Computed values

A carbon-on-gallium substitution (C_Ga) in gallium antimonide-I was studied in r²SCAN+rVV10, where its shortest C–Sb bond length, q = 0 equals 2.33 Å, its C dopant offset from the lattice site at q = 0 equals 0.05 Å, its shortest C–Sb bond length, q = -1 equals 2.33 Å and its C dopant offset from the lattice site at q = -1 equals 0.09 Å.